r2SCAN run on Ca4PdO6 in R-3c finished: mean on site force constant (Ca) = 132 N/m, mean on site force constant (Pd) = 624 N/m, mean on site force constant (O) = 164 N/m
r²SCAN+U run on CaNiF₆ in R-3, No. 148 finished: mean on site force constant (Ca) = 121 N/m, mean on site force constant (Ni) = 778 N/m, mean on site force constant (F) = 159 N/m
r2SCAN run on Cr₅B₃ in I4/mcm, No. 140 finished: mean on site force constant (Cr) = 256 N/m, mean on site force constant (B) = 234 N/m
r2SCAN run on La₂Te₄O₁₁ in C2/c, No. 15 finished: mean on site force constant (La) = 185 N/m, mean on site force constant (Te) = 473 N/m, mean on site force constant (O) = 192 N/m
r²SCAN+rVV10 run on CaYAuTe₃ in P2₁/m, No. 11 finished: mean on site force constant (Ca) = 52 N/m, mean on site force constant (Y) = 105 N/m, mean on site force constant (Au) = 42 N/m, mean on site force constant (Te) = 87 N/m
r2SCAN run on MgGa₂GeN₄ in I-42m, No. 121 finished: mean on site force constant (Mg) = 202 N/m, mean on site force constant (Ga) = 289 N/m, mean on site force constant (Ge) = 450 N/m, mean on site force constant (N) = 306 N/m
r²SCAN+rVV10 run on YAsS₄ in P-1, No. 2 finished: mean on site force constant (Y) = 129 N/m, mean on site force constant (As) = 325 N/m, mean on site force constant (S) = 133 N/m
r2SCAN run on Ba₃CrN₃ in P6₃/m, No. 176 finished: mean on site force constant (Ba) = 76 N/m, mean on site force constant (Cr) = 598 N/m, mean on site force constant (N) = 195 N/m
r2SCAN run on Hf₃NiPd₃As₄ in Pm, No. 6 finished: mean on site force constant (Hf) = 160 N/m, mean on site force constant (Ni) = 91 N/m, mean on site force constant (Pd) = 116 N/m, mean on site force constant (As) = 172 N/m
r²SCAN+rVV10 run on CsNdS₂ in R-3m, No. 166 finished: mean on site force constant (Cs) = 34 N/m, mean on site force constant (Nd) = 125 N/m, mean on site force constant (S) = 84 N/m
r²SCAN+U run on Ba₂MnIrO₆ in Fm-3m, No. 225 finished: mean on site force constant (Ba) = 98 N/m, mean on site force constant (Mn) = 102 N/m, mean on site force constant (Ir) = 579 N/m, mean on site force constant (O) = 146 N/m
r2SCAN run on MgSO4·H2O in C2/c finished: mean on site force constant (Mg) = 171 N/m, mean on site force constant (H) = 251 N/m, mean on site force constant (S) = 1285 N/m, mean on site force constant (O) = 420 N/m